Ni2In3 [Immm] was studied in PET-OMat-S (machine-learned potential) (remark: without LO-TO splitting), where its highest Γ-point phonon frequency equals 213 cm⁻¹.